bare anatase TiO2(101), recoil ejection of O from the surface, kick along the outward normal to the O atom, which has 2 O-Ti bonds to the surface and is outermost, 1.16 nm² cell at 0 K, one trajectory after a recoil of 9.947 eV
functional: r2SCAN molecular dynamics
magnetic moment within the O's atomic spheres (at 70.17 fs): 1.36 μB